According to r2SCAN+U, Ca<sub>2</sub>NiPtO<sub>6</sub> (space group C2/m) has a bare plasma frequency ω<sub>pl</sub> of 1.34 eV, an rms Fermi velocity ⟨v_F²⟩^(1/2) of 1.35 ×10⁵ m/s, a bulk resistivity × electron mean free path of 40.3 ×10⁻¹⁶ Ω m², a minimum plasma frequency of 1.21 eV, a largest principal value of ω<sub>p</sub> of 1.46 eV and a ρλ product along the best axis of 35.1 ×10⁻¹⁶ Ω m².

According to r2SCAN, CuFeAlS<sub>4</sub> (space group P4<sub>1</sub>22) has a bare plasma frequency ω<sub>pl</sub> of 0.34 eV, an rms Fermi velocity ⟨v_F²⟩^(1/2) of 1.24 ×10⁵ m/s, a bulk resistivity × electron mean free path of 587 ×10⁻¹⁶ Ω m², a minimum plasma frequency of 0.32 eV, a largest principal value of ω<sub>p</sub> of 0.38 eV and a ρλ product along the best axis of 476 ×10⁻¹⁶ Ω m².

At the r2SCAN level, Ba<sub>3</sub>Rh<sub>2</sub>Al<sub>3</sub> (space group Pnma) shows a bare plasma frequency ω<sub>pl</sub> of 1.69 eV, an rms Fermi velocity ⟨v_F²⟩^(1/2) of 2.49 ×10⁵ m/s, a bulk resistivity × electron mean free path of 46.0 ×10⁻¹⁶ Ω m², a minimum plasma frequency of 1.14 eV, a largest principal value of ω<sub>p</sub> of 2.04 eV and a ρλ product along the best axis of 33.4 ×10⁻¹⁶ Ω m².

According to r2SCAN, Mg<sub>3</sub>PtCu<sub>2</sub> (space group P-3m1) has a bare plasma frequency ω<sub>pl</sub> of 7.07 eV, an rms Fermi velocity ⟨v_F²⟩^(1/2) of 9.98 ×10⁵ m/s, a bulk resistivity × electron mean free path of 10.1 ×10⁻¹⁶ Ω m², a minimum plasma frequency of 6.94 eV, a largest principal value of ω<sub>p</sub> of 7.14 eV and a ρλ product along the best axis of 9.91 ×10⁻¹⁶ Ω m².

According to r2SCAN, PtIn (space group P6<sub>3</sub>/mmc) has a bare plasma frequency ω<sub>pl</sub> of 6.65 eV, an rms Fermi velocity ⟨v_F²⟩^(1/2) of 10.8 ×10⁵ m/s, a bulk resistivity × electron mean free path of 12.7 ×10⁻¹⁶ Ω m², a minimum plasma frequency of 5.05 eV, a largest principal value of ω<sub>p</sub> of 7.31 eV and a ρλ product along the best axis of 10.7 ×10⁻¹⁶ Ω m².

At the r2SCAN level, Sr<sub>2</sub>NiSn<sub>6</sub> (space group Amm2) shows a bare plasma frequency ω<sub>pl</sub> of 4.32 eV, an rms Fermi velocity ⟨v_F²⟩^(1/2) of 7.21 ×10⁵ m/s, a bulk resistivity × electron mean free path of 20.2 ×10⁻¹⁶ Ω m², a minimum plasma frequency of 1.57 eV, a largest principal value of ω<sub>p</sub> of 5.43 eV and a ρλ product along the best axis of 13.5 ×10⁻¹⁶ Ω m².

At the r2SCAN level, La2Al2Sn (space group Cmcm) shows a bare plasma frequency ω<sub>pl</sub> of 2.30 eV, an rms Fermi velocity ⟨v_F²⟩^(1/2) of 3.75 ×10⁵ m/s, a bulk resistivity × electron mean free path of 36.3 ×10⁻¹⁶ Ω m², a minimum plasma frequency of 0.76 eV, a largest principal value of ω<sub>p</sub> of 2.99 eV and a ρλ product along the best axis of 21.3 ×10⁻¹⁶ Ω m².

According to r2SCAN, Y<sub>4</sub>Ni<sub>2</sub>Ag<sub>5</sub> (space group P2/m) has a bare plasma frequency ω<sub>pl</sub> of 3.52 eV, an rms Fermi velocity ⟨v_F²⟩^(1/2) of 3.80 ×10⁵ m/s, a bulk resistivity × electron mean free path of 16.7 ×10⁻¹⁶ Ω m², a minimum plasma frequency of 2.81 eV, a largest principal value of ω<sub>p</sub> of 4.06 eV and a ρλ product along the best axis of 13.2 ×10⁻¹⁶ Ω m².

At the r2SCAN level, Sr<sub>6</sub>Pt<sub>2</sub>Ag (space group P-31m) shows a bare plasma frequency ω<sub>pl</sub> of 2.34 eV, an rms Fermi velocity ⟨v_F²⟩^(1/2) of 3.96 ×10⁵ m/s, a bulk resistivity × electron mean free path of 37.5 ×10⁻¹⁶ Ω m², a minimum plasma frequency of 1.98 eV, a largest principal value of ω<sub>p</sub> of 2.50 eV and a ρλ product along the best axis of 34.1 ×10⁻¹⁶ Ω m².

According to r2SCAN, Hf<sub>4</sub>CS<sub>5</sub> (space group C2/m) has a bare plasma frequency ω<sub>pl</sub> of 3.30 eV, an rms Fermi velocity ⟨v_F²⟩^(1/2) of 5.17 ×10⁵ m/s, a bulk resistivity × electron mean free path of 25.2 ×10⁻¹⁶ Ω m², a minimum plasma frequency of 2.11 eV, a largest principal value of ω<sub>p</sub> of 4.39 eV and a ρλ product along the best axis of 15.7 ×10⁻¹⁶ Ω m².

According to r2SCAN, Hf<sub>4</sub>NbIn<sub>3</sub> (space group P4/mmm) has a bare plasma frequency ω<sub>pl</sub> of 3.51 eV, an rms Fermi velocity ⟨v_F²⟩^(1/2) of 4.35 ×10⁵ m/s, a bulk resistivity × electron mean free path of 18.5 ×10⁻¹⁶ Ω m², a minimum plasma frequency of 1.18 eV, a largest principal value of ω<sub>p</sub> of 4.21 eV and a ρλ product along the best axis of 12.9 ×10⁻¹⁶ Ω m².

According to r2SCAN+rVV10, Tl<sub>2</sub>ScPaTe<sub>4</sub> (space group P2/m) has a bare plasma frequency ω<sub>pl</sub> of 0.92 eV, an rms Fermi velocity ⟨v_F²⟩^(1/2) of 1.84 ×10⁵ m/s, a bulk resistivity × electron mean free path of 112 ×10⁻¹⁶ Ω m², a minimum plasma frequency of 0.36 eV, a largest principal value of ω<sub>p</sub> of 1.27 eV and a ρλ product along the best axis of 63.0 ×10⁻¹⁶ Ω m².

According to r2SCAN, Sr<sub>2</sub>Pd<sub>4</sub>GeAs<sub>3</sub> (space group P-4m2) has a bare plasma frequency ω<sub>pl</sub> of 4.36 eV, an rms Fermi velocity ⟨v_F²⟩^(1/2) of 5.10 ×10⁵ m/s, a bulk resistivity × electron mean free path of 14.2 ×10⁻¹⁶ Ω m², a minimum plasma frequency of 3.62 eV, a largest principal value of ω<sub>p</sub> of 4.68 eV and a ρλ product along the best axis of 12.3 ×10⁻¹⁶ Ω m².

According to r2SCAN, Gd2Ni2Sn (space group Cmmm) has a bare plasma frequency ω<sub>pl</sub> of 3.64 eV, an rms Fermi velocity ⟨v_F²⟩^(1/2) of 3.91 ×10⁵ m/s, a bulk resistivity × electron mean free path of 16.1 ×10⁻¹⁶ Ω m², a minimum plasma frequency of 2.34 eV, a largest principal value of ω<sub>p</sub> of 4.19 eV and a ρλ product along the best axis of 12.4 ×10⁻¹⁶ Ω m².

According to r2SCAN+rVV10, Ba<sub>2</sub>Pd<sub>2</sub>GaAl (space group Ibam) has a bare plasma frequency ω<sub>pl</sub> of 4.04 eV, an rms Fermi velocity ⟨v_F²⟩^(1/2) of 5.16 ×10⁵ m/s, a bulk resistivity × electron mean free path of 16.2 ×10⁻¹⁶ Ω m², a minimum plasma frequency of 1.75 eV, a largest principal value of ω<sub>p</sub> of 4.80 eV and a ρλ product along the best axis of 11.7 ×10⁻¹⁶ Ω m².

According to r2SCAN, Sc4NiRu2In (space group R-3m) has a bare plasma frequency ω<sub>pl</sub> of 3.78 eV, an rms Fermi velocity ⟨v_F²⟩^(1/2) of 4.95 ×10⁵ m/s, a bulk resistivity × electron mean free path of 18.3 ×10⁻¹⁶ Ω m², a minimum plasma frequency of 3.60 eV, a largest principal value of ω<sub>p</sub> of 3.87 eV and a ρλ product along the best axis of 17.5 ×10⁻¹⁶ Ω m².

According to r2SCAN, CaPd<sub>4</sub>Ga<sub>8</sub> (space group I4/mmm) has a bare plasma frequency ω<sub>pl</sub> of 4.70 eV, an rms Fermi velocity ⟨v_F²⟩^(1/2) of 6.73 ×10⁵ m/s, a bulk resistivity × electron mean free path of 15.9 ×10⁻¹⁶ Ω m², a minimum plasma frequency of 3.90 eV, a largest principal value of ω<sub>p</sub> of 5.05 eV and a ρλ product along the best axis of 14.0 ×10⁻¹⁶ Ω m².

At the r2SCAN level, CoNiP (space group Pnma) shows a bare plasma frequency ω<sub>pl</sub> of 2.30 eV, an rms Fermi velocity ⟨v_F²⟩^(1/2) of 2.62 ×10⁵ m/s, a bulk resistivity × electron mean free path of 26.5 ×10⁻¹⁶ Ω m², a minimum plasma frequency of 2.26 eV, a largest principal value of ω<sub>p</sub> of 2.37 eV and a ρλ product along the best axis of 24.5 ×10⁻¹⁶ Ω m².

At the r2SCAN level, BaAu<sub>2</sub>Al<sub>2</sub> (space group I4/mmm) shows a bare plasma frequency ω<sub>pl</sub> of 5.08 eV, an rms Fermi velocity ⟨v_F²⟩^(1/2) of 6.64 ×10⁵ m/s, a bulk resistivity × electron mean free path of 13.7 ×10⁻¹⁶ Ω m², a minimum plasma frequency of 3.47 eV, a largest principal value of ω<sub>p</sub> of 5.72 eV and a ρλ product along the best axis of 10.9 ×10⁻¹⁶ Ω m².

At the r2SCAN level, TaNb<sub>2</sub>Mo<sub>2</sub> (space group Cmcm) shows a bare plasma frequency ω<sub>pl</sub> of 6.75 eV, an rms Fermi velocity ⟨v_F²⟩^(1/2) of 6.21 ×10⁵ m/s, a bulk resistivity × electron mean free path of 7.41 ×10⁻¹⁶ Ω m², a minimum plasma frequency of 5.75 eV, a largest principal value of ω<sub>p</sub> of 7.58 eV and a ρλ product along the best axis of 6.00 ×10⁻¹⁶ Ω m².

According to r2SCAN, SrAgGa (space group Pnma) has a bare plasma frequency ω<sub>pl</sub> of 3.26 eV, an rms Fermi velocity ⟨v_F²⟩^(1/2) of 4.56 ×10⁵ m/s, a bulk resistivity × electron mean free path of 23.0 ×10⁻¹⁶ Ω m², a minimum plasma frequency of 2.84 eV, a largest principal value of ω<sub>p</sub> of 3.48 eV and a ρλ product along the best axis of 20.8 ×10⁻¹⁶ Ω m².

According to r2SCAN, SrPt<sub>3</sub>Si<sub>2</sub> (space group P6<sub>3</sub>/mmc) has a bare plasma frequency ω<sub>pl</sub> of 5.57 eV, an rms Fermi velocity ⟨v_F²⟩^(1/2) of 7.68 ×10⁵ m/s, a bulk resistivity × electron mean free path of 14.1 ×10⁻¹⁶ Ω m², a minimum plasma frequency of 1.25 eV, a largest principal value of ω<sub>p</sub> of 6.76 eV and a ρλ product along the best axis of 9.81 ×10⁻¹⁶ Ω m².

At the r2SCAN level, Li3Mn2NpSe6 (space group C2/m) shows a bare plasma frequency ω<sub>pl</sub> of 1.14 eV, an rms Fermi velocity ⟨v_F²⟩^(1/2) of 1.59 ×10⁵ m/s, a bulk resistivity × electron mean free path of 65.8 ×10⁻¹⁶ Ω m², a minimum plasma frequency of 0.98 eV, a largest principal value of ω<sub>p</sub> of 1.33 eV and a ρλ product along the best axis of 51.2 ×10⁻¹⁶ Ω m².

According to r2SCAN+U, NiPtIrO<sub>6</sub> (space group P-31c) has a bare plasma frequency ω<sub>pl</sub> of 0.73 eV, an rms Fermi velocity ⟨v_F²⟩^(1/2) of 1.43 ×10⁵ m/s, a bulk resistivity × electron mean free path of 138 ×10⁻¹⁶ Ω m², a minimum plasma frequency of 0.64 eV, a largest principal value of ω<sub>p</sub> of 0.78 eV and a ρλ product along the best axis of 126 ×10⁻¹⁶ Ω m².

According to r2SCAN, PdPt3Si4 (space group Pm) has a bare plasma frequency ω<sub>pl</sub> of 4.79 eV, an rms Fermi velocity ⟨v_F²⟩^(1/2) of 7.49 ×10⁵ m/s, a bulk resistivity × electron mean free path of 16.8 ×10⁻¹⁶ Ω m², a minimum plasma frequency of 4.24 eV, a largest principal value of ω<sub>p</sub> of 5.18 eV and a ρλ product along the best axis of 14.1 ×10⁻¹⁶ Ω m².

According to r2SCAN, Ni15InAl4 (space group P4/mmm) has a bare plasma frequency ω<sub>pl</sub> of 3.91 eV, an rms Fermi velocity ⟨v_F²⟩^(1/2) of 3.55 ×10⁵ m/s, a bulk resistivity × electron mean free path of 13.4 ×10⁻¹⁶ Ω m², a minimum plasma frequency of 3.49 eV, a largest principal value of ω<sub>p</sub> of 4.10 eV and a ρλ product along the best axis of 12.1 ×10⁻¹⁶ Ω m².

According to r2SCAN, SrNi<sub>2</sub>Al<sub>5</sub> (space group Immm) has a bare plasma frequency ω<sub>pl</sub> of 4.63 eV, an rms Fermi velocity ⟨v_F²⟩^(1/2) of 6.65 ×10⁵ m/s, a bulk resistivity × electron mean free path of 16.6 ×10⁻¹⁶ Ω m², a minimum plasma frequency of 4.07 eV, a largest principal value of ω<sub>p</sub> of 5.41 eV and a ρλ product along the best axis of 12.9 ×10⁻¹⁶ Ω m².

At the r2SCAN level, Ba2PtAu6Bi (space group C2/m) shows a bare plasma frequency ω<sub>pl</sub> of 2.81 eV, an rms Fermi velocity ⟨v_F²⟩^(1/2) of 4.94 ×10⁵ m/s, a bulk resistivity × electron mean free path of 33.8 ×10⁻¹⁶ Ω m², a minimum plasma frequency of 2.32 eV, a largest principal value of ω<sub>p</sub> of 3.08 eV and a ρλ product along the best axis of 28.8 ×10⁻¹⁶ Ω m².

According to r2SCAN, Mg<sub>5</sub>Pd<sub>4</sub>Ga (space group P4/mmm) has a bare plasma frequency ω<sub>pl</sub> of 6.35 eV, an rms Fermi velocity ⟨v_F²⟩^(1/2) of 9.04 ×10⁵ m/s, a bulk resistivity × electron mean free path of 11.7 ×10⁻¹⁶ Ω m², a minimum plasma frequency of 5.89 eV, a largest principal value of ω<sub>p</sub> of 6.57 eV and a ρλ product along the best axis of 10.5 ×10⁻¹⁶ Ω m².

At the r2SCAN level, Mg<sub>3</sub>Zn<sub>4</sub> (space group P6<sub>3</sub>/m) shows a bare plasma frequency ω<sub>pl</sub> of 5.86 eV, an rms Fermi velocity ⟨v_F²⟩^(1/2) of 9.13 ×10⁵ m/s, a bulk resistivity × electron mean free path of 13.7 ×10⁻¹⁶ Ω m², a minimum plasma frequency of 5.78 eV, a largest principal value of ω<sub>p</sub> of 6.03 eV and a ρλ product along the best axis of 12.7 ×10⁻¹⁶ Ω m².

At the r2SCAN level, RbNaIn4 (space group P6/mmm) shows a bare plasma frequency ω<sub>pl</sub> of 2.89 eV, an rms Fermi velocity ⟨v_F²⟩^(1/2) of 5.85 ×10⁵ m/s, a bulk resistivity × electron mean free path of 35.3 ×10⁻¹⁶ Ω m², a minimum plasma frequency of 2.51 eV, a largest principal value of ω<sub>p</sub> of 3.06 eV and a ρλ product along the best axis of 31.4 ×10⁻¹⁶ Ω m².

According to r2SCAN, Au2AgSn (space group Fm-3m) has a bare plasma frequency ω<sub>pl</sub> of 5.98 eV, an rms Fermi velocity ⟨v_F²⟩^(1/2) of 10.9 ×10⁵ m/s and a bulk resistivity × electron mean free path of 16.7 ×10⁻¹⁶ Ω m².